DFT results

Within PET-OMat-S (machine-learned potential), anti-CdCl2-type Cs2O [R-3m] (+2% biaxial strain in the (0001) plane, other dimensions held) is found to have an energy relative to the unstrained cell of 2.164 meV/atom and a mean in-plane stress, positive in tension of 0.486 GPa.

RuIr3O8 [R-3] (-0.8% biaxial strain in the (0001) plane) was studied in MACE-MPA-0 (machine-learned potential), where its energy relative to the unstrained cell equals 1.878 meV/atom and its mean in-plane stress, positive in tension equals -3.752 GPa.

the aluminum tantalum oxide AlTaO$_4$ [Cmmm, orthorhombic] (-1% biaxial strain in the (100) plane) was studied in LDA, where its energy relative to the unstrained cell equals 4.730 meV/atom and its mean in-plane stress, positive in tension equals -6.904 GPa.

Within rev-vdW-DF2, NbW$_2$Mo$_3$S$_6$Se$_6$ [P$\bar{6}$2m, hexagonal] (+3% uniaxial strain along [0001], other dimensions held) is found to have an energy relative to the unstrained cell of 2.025 meV/atom and a uniaxial stress, positive in tension of 1.246 GPa.